{"formula": "SiO2 (amorphous, surface OH: 4.1 nm⁻²)", "case": "gain peak (mostly the O-H stretch of hydrogen-bonded OH bonded to Si; the lower in wavenumber of 2 such) in the infrared difference spectrum (after less before, reacting groups only, field normal to the surface, 20 cm-1 line width) of the step O-H* + SiMe3(OEt) → O-SiMe2(OEt)* + CH4, simulation cell of 1.5 nm²", "xc": "r2SCAN+rVV10", "remark": "such values missed their lab check in r2SCAN+rVV10; one small patch, and a learned potential made the glass; the product may have lower forms", "harmonic wavenumber [1/cm]": 3213}
{"formula": "a free-standing (110) film of 6 cation layers cut from rutile (P42/mnm) TiO2", "case": "2×1 cell, bare, doped with 2 Nd for Ti and 1 O vacancy per 38 Å² cell, dopants in the outermost cation layer", "xc": "r2SCAN+rVV10", "remark": "not checked against measurements", "solution energy (taking up hexagonal Nd2O3 and giving off rutile TiO2) [eV per Nd]": 0.315, "dopant-induced shift in the vacuum-level step ΔE_vac (dopant side minus far side) [eV]": 0.08}
{"formula": "amorphous Ga-Zn oxide (Ga:Zn = 1:5)", "case": "O atom (bonded to 1 Ga and 2 Zn at 1.82 to 1.97 Å), defect-free, quenched sample 7", "xc": "r²SCAN", "remark": "such values missed their lab check; a learned potential made the glass", "C_Q(¹⁷O) [MHz]": 3.82, "η (EFG)": 0.48}
{"formula": "In-Zn-O in the amorphous phase (In:Zn at. ratio 2:1)", "case": "In atom (bonded to 4 O at 2.03 to 2.14 Å), pristine, quenched model 5", "xc": "r²SCAN", "remark": "such values missed their lab check, which had only other elements; a learned potential made the glass; the sign means little, as η is near 1", "quadrupole coupling constant C_Q of ¹¹⁵In [MHz]": -380, "η (EFG)": 0.97}
{"formula": "3C-SiC", "sg": "F-43m", "case": "V on C's site, charge +1, 2 unpaired electrons, V relaxed off the site, like an interstitial beside a vacancy, no free-carrier scattering, 1e20 defects/cm³", "xc": "HSE06 (partly with r2SCAN force constants) + T-matrix and Boltzmann transport", "remark": "the same calculation in r2SCAN missed its lab check on dopants that give free carriers; the defect's scattering is probably a little low; leaves out scattering by the defect's spin or reorientation", "average defect scattering rate of 2 THz phonons from the force-constant difference alone [ns⁻¹]": 1.3, "average defect scattering rate of 3 THz phonons from the force-constant difference alone [ns⁻¹]": 21, "average defect scattering rate of 4 THz phonons from the force-constant difference alone [ns⁻¹]": 260, "average defect scattering rate of 6 THz phonons from the force-constant difference alone [ns⁻¹]": 170, "average defect scattering rate of 8 THz phonons from the force-constant difference alone [ns⁻¹]": 200, "average defect scattering rate of 12 THz phonons from the force-constant difference alone [ns⁻¹]": 160}
{"formula": "the aqueous cleavage of the Ge-Ge bond of Ge(OGeH3)3-GeH3 (a cluster model of germanium under its native oxide) by F⁻", "case": "3 further explicit waters, etchant at 1 mol/L, associative path", "xc": "ωB97M-V/SMD//B3LYP-D4", "remark": "this method missed its lab check; the vibrations don't confirm a saddle", "electronic energy at the third saddle point (forming Ge···O bond) with the separated reactants taken as zero [kJ mol⁻¹]": 60.5}
{"formula": "NiSi thermal ALD (Ni(PF3)4 pulse, then SiH3CH3 pulse) on the Ni/Si-terminated (010) face of NiSi, axes b < a < c", "case": "doses: 10 Pa for 2 s then 100 Pa for 10 s, with 5 s purges", "xc": "a mean-field microkinetic model on optB88-vdW//rev-vdW-DF2 (worse than guessing on published processes)", "remark": "this model missed its lab check; saturation is unsure, as dense layers rebuild the surface; no growth of NiSi, with solid SiC favoured; that may be false, as this functional puts deposition too far uphill", "net Ni growth per cycle at 100 °C [atoms/nm²]": 0.00, "net Si growth per cycle at 100 °C [atoms/nm²]": 0.00}
{"formula": "the reaction Al(CH3)2* + RuCl4* → Al(CH3)2Cl* + RuCl3* on Al/Ru-terminated RuAl(110)", "xc": "r2SCAN+rVV10//rev-vdW-DF2", "remark": "this method puts whole depositions too far uphill; the slab's lower magnetic state isn't used", "reaction energy at infinite separation of the adsorbed species [eV]": 0.40}